Formula & Space group & Functional & Remark & Mixing energy relative to BaPtSn and LaPtSn in the P-6m2 structure [meV atom⁻¹] \\
\hline
rhombohedral BaLa$_{2}$Pt$_{3}$Sn$_{3}$ & R32, No. 155 & rev-vdW-DF2 & doubtful: the cell and its end members may not have kept one structure & 34.03 \\